GGA-PBEsol predicts that Ni2AuCu(100) (space group I-4m2, tetragonal) (3.7 Å film) has a calculated VBM–CBM gap of 0.0 eV. vdW-DF-cx predicts that ScTiN(100) (space group Pnma, orthorhombic) (10.6 Å film) has a calculated VBM–CBM gap of 0.0 eV. HSE gives SiGeO4 (space group C2) a calculated VBM–CBM gap of 6.3 eV. GAM predicts that CsRbGeCl3Br (space group Amm2, orthorhombic) has a calculated VBM–CBM gap of 2.1 eV.